DFT results

| Formula | Symmetry | Case | Theory | Remark | Result | lab value |
|---|---|---|---|---|---|---|
| Ni8Fe3Mn | Fmmm, #69 | - | GGA-PBEsol | - | near-Fermi-level density of states (DOS, window half-width ≈ 0.4 eV) 1.034 states/eV per atom; near-EF spin polarization -27.00 %; modulus of rigidity (Hill average) 99.01 GPa; polycrystalline Young's modulus (Hill) 255.4 GPa; maximum atom-resolved spin moment 2.860 Bohr magnetons; Poisson's ratio (Voigt–Reuss–Hill average) 0.290 | - |
| Al2SrP2 | P63/mmc, #194 | - | GGA-PBEsol | - | average volume per atom 22.4 Å^3/atom | - |
| Cu2MgBaP2 | P-3m1, #164 | - | r²SCAN | - | lattice parameter a 4.067 Å; c lattice constant 7.827 Å; density ρ 5.194 g cm⁻³; average nearest-neighbour interatomic distance 2.573 Å | - |
| V4FeIr5 | P4/mmm | - | MACE-MPA-0 (machine-learned potential) | without LO-TO splitting | highest optical phonon frequency at Γ 273 cm^-1 | - |
| calcium tungstate | I41/a, #88 | - | r²SCAN | - | density ρ 6.088 g cm⁻³; average nearest-neighbour interatomic distance 1.906 Å; lattice parameter a 5.258 Å; c lattice constant 11.36 Å; average W-site bond length (4 nearest neighbors) 1.799 Å | density = 6.1 g/cm³ (scheelite, single crystal), a = 5.242, c = 11.372 Å (scheelite, 298 K, X-ray diffraction) |
| Al6Pd2CaSr | Amm2, #38 | - | HSE | - | E_f -0.60 eV atom⁻¹ | - |
| In2AlGaP2As2 | Ima2 | - | GGA-PBEsol | - | average volume per atom 24.0 Å^3/atom | - |
| Pb2ZnRh4Fe | P4/mmm, #123 | - | GGA-PBEsol | - | near-Fermi-level density of states (DOS, window half-width ≈ 0.2 eV) 0.630 states/eV per atom; near-EF spin polarization -56.15 %; maximum atom-resolved spin moment 3.096 Bohr magnetons; orbital magnetic moment μL of the most magnetic species 0.107 Bohr magnetons; modulus of rigidity (Hill average) 48.24 GPa; polycrystalline Young's modulus (Hill) 132.7 GPa | - |
| rock salt calcium oxide | - | -3.6% biaxial strain in (110), no Poisson relaxation | rigid-ion Morse (force field) | - | E_strained − E_unstrained 35.02 meV per atom; mean in-plane normal stress in the tension-positive convention -12.64 GPa | - |
| C10H10O4Te2 | P-1 | - | LDA | doubtful: it includes the strain energy of another functional's geometry | E_f -0.34 eV atom⁻¹ | - |
| MnFe8Ni3 | Pmmm | on the lattice of MnFe8Pd3 | r²SCAN | - | magnetic moment 2.46 Bohr magnetons per atom | - |
| MgSc2Ir | P4/mmm | -0.5% biaxial strain in the (110) plane | HSE | - | near-Fermi-level density of states (DOS, window half-width ≈ 0.2 eV) 0.335 states/eV per atom; mean magnitude of the group velocity on the Fermi surface 6.732 10⁵ m/s | - |